First-principles data

Ba₂USe₂S₂ (I4/mmm)
functional: r2SCAN+rVV10
number of electrons in occupied 5p states per Ba atom: 6.0
occupied Ba 5p band center relative to the Fermi level: -14.24 eV
number of electrons in occupied 6d states per U atom: 2.6
number of electrons in occupied 5f states per U atom: 3.0
occupied U 5f band center relative to the Fermi level: -1.37 eV
number of electrons in occupied 4p states per Se atom: 5.0

AgPdTeO₆ (P3̄1c)
functional: DFT (r2SCAN)
number of electrons in occupied 4d states per Ag atom: 9.4
occupied Ag 4d band center relative to the Fermi level: -2.69 eV
number of electrons in occupied 4d states per Pd atom: 7.8
occupied Pd 4d band center relative to the Fermi level: -4.07 eV
number of electrons in occupied 5s states per Te atom: 0.8
occupied Te 5s band center relative to the Fermi level: -9.99 eV

IrPdBi₆ (R3̄)
functional: r2SCAN+rVV10
number of electrons in occupied 5d states per Ir atom: 8.2
occupied Ir 5d band center relative to the Fermi level: -2.60 eV
number of electrons in occupied 4d states per Pd atom: 9.3
occupied Pd 4d band center relative to the Fermi level: -3.23 eV
number of electrons in occupied 6s states per Bi atom: 1.9
occupied Bi 6s band center relative to the Fermi level: -10.90 eV

lanthanum dititanate (Cmc2₁)
functional: DFT (r2SCAN)
number of electrons in occupied 5d states per La atom: 1.1
DOS-weighted average of E − E_VBM over occupied La 5d states: -2.58 eV
number of electrons in occupied 4f states per La atom: 0.2
DOS-weighted average of E − E_VBM over occupied La 4f states: -1.41 eV
number of electrons in occupied 3d states per Ti atom: 2.0
DOS-weighted average of E − E_VBM over occupied Ti 3d states: -2.82 eV

Mg₂NF (R3̄m)
functional: DFT (r2SCAN)
number of electrons in occupied 2p states per N atom: 5.1
DOS-weighted average of E − E_VBM over occupied N 2p states: -1.86 eV
number of electrons in occupied 2p states per F atom: 5.8
DOS-weighted average of E − E_VBM over occupied F 2p states: -7.09 eV

ordered ScPt₂In₀.₅Al₀.₅ (P3̄m1)
functional: DFT (r2SCAN)
number of electrons in occupied 5p states per In atom: 2.2
occupied In 5p band center relative to the Fermi level: -3.77 eV
number of electrons in occupied 3p states per Al atom: 2.2
occupied Al 3p band center relative to the Fermi level: -3.67 eV

C9H3F5O2 (P-1)
functional: r2SCAN+rVV10
number of electrons in occupied 2p states per F atom: 5.2
DOS-weighted average of E − E_VBM over occupied F 2p states: -6.22 eV

SrZnAsO (P3̄m1)
functional: DFT (r2SCAN)
number of electrons in occupied 2p states per O atom: 5.4
DOS-weighted average of E − E_VBM over occupied O 2p states: -3.53 eV